Computed values

Within harmonic transition-state theory on rev-vdW-DF2, the reaction Ru(tmm)(CO)3* → Ru(CO)3* + tmm* on Ru(0001) precovered with 7.5 H per nm² (1.59 nm² cell, tmm: trimethylenemethane) (remark: this method missed its lab check on clean surfaces' barriers; DFT didn't follow the whole path; may be too fast, as any rise to the separated fragments isn't counted) is found to have a log₁₀ of the reaction probability per gas-surface collision at 300 °C, without blocking by the layer of 0.0.

Mo(N(CH3)2)4* → Mo(CH3NCH2)(N(CH3)2)3* + H* on C-precovered Mo(110) (9.1 C/nm²) (1.75 nm² surface supercell) was studied in harmonic transition-state theory on RPBE//rev-vdW-DF2 (remark: the layer has a lower arrangement that the search missed; the surface itself rearranges; counts from the reactant's rearranged layer; may include a further rebuilding of the surface), where its log₁₀ of the reaction probability per gas-surface collision at 300 °C, without blocking by the layer equals -4.1.